Calculated properties

## NbHfZnC (space group P2/m, monoclinic), in the unit cell of MgHfNbC
MACE-MPA-0 (machine-learned potential) results
shear modulus (VRH average): 50.20 GPa
modulus of elasticity (Hill average): 124.6 GPa
ν_VRH: 0.241
aggregate compressional wave velocity V_P: 4.182 km s⁻¹
transverse acoustic velocity v_T in polycrystalline form: 2.443 km s⁻¹
θ_D from elastic constants: 312.4 K